gallium(III) nitride, boron substituting for gallium adjacent to manganese substituting for gallium, charge +2, Cs symmetry, local vibrational mode: the 7th highest of 8 found about its light atoms, in a phonon gap by DFT-r2SCAN (remark: its lab check passed, but had no case like this) -> harmonic vibrational frequency shift on substituting ¹⁰B for the defect's ¹¹B 3.7 1/cm
β-silicon carbide, hydrogen interstitial adjacent to a hydrogen interstitial, 3C polytype, charge 0, Cs symmetry, local vibrational mode: the 5th highest of 5, in a phonon gap by DFT-r2SCAN (remark: its lab check passed, but had no case like this) -> deuterium isotope shift of the vibrational frequency in the harmonic approximation (both defect H atoms replaced by D) -26.1 1/cm, H/D wavenumber ratio in the harmonic approximation on deuteration of both of the defect's hydrogen atoms 1.039, harmonic wavenumber shift on replacing ¹²C with ¹³C at a neighboring site 1.08 Å from the defect H atom -12.3 1/cm
cubic Y2O3 (Ia-3), interstitial O next to interstitial O, charge -2, C1 symmetry, local vibrational mode: the 4th highest of 4, mostly of atoms other than the defect's O and O by DFT-r2SCAN (remark: its lab check passed, but had no case like this; may lie within the host's longitudinal optical band) -> ¹⁶O → ¹⁸O isotope shift of the harmonic frequency (both defect O atoms substituted) -2.1 1/cm
polar orthorhombic hafnia (Pca2_1, orthorhombic), carbon substituting for oxygen adjacent to scandium substituting for hafnium, charge +3, at a 3-fold site of O, C1 symmetry, local vibrational mode: the 2nd highest of 3, an asymmetric O-C-O stretch by DFT-r2SCAN (remark: its lab check passed, but had no case like this) -> ¹²C→¹³C isotope shift of the harmonic frequency for the defect's C atom -29.6 1/cm, Δω_harm (¹⁶O → ¹⁸O at an O site 1.33 Å from the defect C) -16.2 1/cm
theta-aluminum oxide, aluminum vacancy adjacent to a hydrogen interstitial, charge -1, Cs symmetry, local vibrational mode: the only one, mainly a stretch of O-H by DFT-r2SCAN -> change in harmonic wavenumber upon deuteration at the defect's H site -988.9 1/cm, harmonic isotopic frequency ratio ω_H/ωD (D substituted for the H atom of the defect) 1.374, Δω_harm (¹⁶O → ¹⁸O at an O site 0.97 Å from the defect H) -11.6 1/cm
rutile stannic oxide, carbon substituting for oxygen, charge -1, C2v symmetry, local vibrational mode: the only one, mainly a stretch of Sn-C by DFT-r2SCAN (remark: its lab check passed, but had no case like this) -> ¹²C→¹³C isotope shift of the harmonic frequency for the defect's C atom -31.8 1/cm
α-quartz germania, fluorine substituting for oxygen adjacent to silicon substituting for germanium, charge +1, C1 symmetry, local vibrational mode: the 9th highest of 9, in a phonon gap by DFT-r2SCAN (remark: its lab check passed, but had no case like this; may lie within the host's longitudinal optical band) -> ²⁸Si→³⁰Si isotope shift of the harmonic frequency for the defect's Si atom -1.1 1/cm
aluminum arsenide, arsenic vacancy adjacent to a hydrogen interstitial, charge -1, Cs symmetry, local vibrational mode: the 4th highest of 5, mostly of atoms other than the defect's H, in a phonon gap by DFT-r2SCAN (remark: its lab check passed, but had no case like this) -> change in harmonic wavenumber upon deuteration at the defect's H site -6.2 1/cm, harmonic isotopic frequency ratio ω_H/ωD (D substituted for the H atom of the defect) 1.022
CuAu-I ordered In0.5Ga0.5As, hydrogen interstitial adjacent to a hydrogen interstitial, In and Ga in alternate (001) planes (the real alloy is mostly random), charge 0, Cs symmetry, local vibrational mode: the 4th highest of 4, mainly a rattling of the whole H2 molecule by DFT-r2SCAN -> deuterium isotope shift of the vibrational frequency in the harmonic approximation (both defect H atoms replaced by D) -173.1 1/cm, H/D wavenumber ratio in the harmonic approximation on deuteration of both of the defect's hydrogen atoms 1.399
hexagonal lanthana, yttrium substituting for lanthanum adjacent to a hydrogen interstitial, charge -1, Cs symmetry, local vibrational mode: the 2nd highest of 4 by DFT-r2SCAN -> change in harmonic wavenumber upon deuteration at the defect's H site -258.2 1/cm, harmonic isotopic frequency ratio ω_H/ωD (D substituted for the H atom of the defect) 1.365